Simulation summary

PtAlIn (space group P4/mmm), 2 + 2 superlattice by MS-B86bl => ΔHf -0.71 eV/atom
ordered ScHf0.5Zr0.5N2 (space group P4/mmm), superlattice period 2 + 2 by PET-OMAD-S (machine-learned potential) => ΔHf -2.09 eV/atom
U2CuAuSn2 intermetallic (space group P-3m1), superlattice period 2 + 2 by MACE-MPA-0 (machine-learned potential) => ΔHf -0.11 eV/atom
Tl2Al2P2SbAs (space group Pmm2), 1 + 1 superlattice by r2SCAN => ΔHf -0.14 eV/atom
C15 ZrV2 by r2SCAN => ΔHf 0.08 eV/atom
Ta4WRu3 intermetallic (space group P4/mmm) by LDA (remark: doubtful: it includes the strain energy of another functional's geometry) => ΔHf -0.26 eV/atom
Pt2AgGa (space group P4/mmm) by r2SCAN => ΔHf -0.43 eV/atom
Ta2Si3 (tantalum silicide) (space group C2/m) by RPA@r2SCAN => ΔHf -0.26 eV/atom
CuAgAl2O4 (space group R-3m), 1 + 1 superlattice by PBEsol => ΔHf -2.07 eV/atom
Co3Pt intermetallic (space group P4/mmm) by PBEsol => ΔHf 0.00 eV/atom
CdAt2 (space group I-42d) by r2SCAN+SOC => ΔHf -0.46 eV/atom
Mn2NiPdAl4 intermetallic (space group Pmmm), superlattice period 1 + 1 by LDA => ΔHf -0.48 eV/atom
MnCu4ZnInGa (space group P4/mmm), superlattice period 1 + 1 by r2SCAN (remark: doubtful: it includes the strain energy of another functional's geometry) => ΔHf -0.05 eV/atom
ordered NbSe0.5S0.5 (space group Pmm2), superlattice period 4 + 4 by SOGGA => ΔHf -0.90 eV/atom
BaSrCaIn2Sb4 (space group Cm), superlattice period 1 + 1 by r2SCAN => ΔHf -0.86 eV/atom
HfPdNiZn intermetallic (space group F-43m) by PBEsol => ΔHf -0.53 eV/atom
BaSrAu2As2 (space group P-3m1), 1 + 1 superlattice by r2SCAN => ΔHf -1.09 eV/atom
YNi2Ge2 (yttrium nickel germanide) (space group P4/nmm) by r2SCAN => ΔHf -0.72 eV/atom
ordered CuIn0.5Al0.5STe (space group P1) by PBEsol => ΔHf -0.43 eV/atom
Nb2NiPt (space group P2/m), 2 + 2 superlattice by PBEsol => ΔHf -0.40 eV/atom
NiMoAs2 (space group P63/mmc) by r2SCAN => ΔHf -0.33 eV/atom
V2Ni3Pd3 intermetallic (space group Pmmn), superlattice period 2 + 2 by r2SCAN => ΔHf -0.21 eV/atom
V3Mo3Sn2 (space group R32), 1 + 1 superlattice by HSE06 (remark: doubtful: it includes the strain energy of another functional's geometry) => ΔHf -0.12 eV/atom
NbPtSi (niobium platinum silicide) (space group Pnma) by r2SCAN => ΔHf -0.86 eV/atom
Zr4CoRh intermetallic (space group P4/mmm), superlattice period 1 + 1 by r2SCAN => ΔHf -0.40 eV/atom
NiIrGe2 (nickel iridium germanide) (space group Pmc21), superlattice period 1 + 1 by optB86b-vdW => ΔHf -0.32 eV/atom
K4Sn4As2SbP (space group Cm) by LDA (remark: doubtful: it includes the strain energy of another functional's geometry) => ΔHf -0.38 eV/atom
ordered MnRhCoAl0.5Ga0.5 (space group P-4m2), superlattice period 1 + 1 by r2SCAN => ΔHf -0.52 eV/atom
GeBiSe (space group C2/m) by rev-vdW-DF2 => ΔHf -0.05 eV/atom
MgSc2O (magnesium scandium oxide) (space group R-3m) by r2SCAN => ΔHf -1.60 eV/atom
ordered Al0.5In0.5B2 (space group Pmmm), superlattice period 1 + 1 by r2SCAN => ΔHf 0.36 eV/atom
CuHg2BSe4 (space group I-4) by r2SCAN => ΔHf -0.20 eV/atom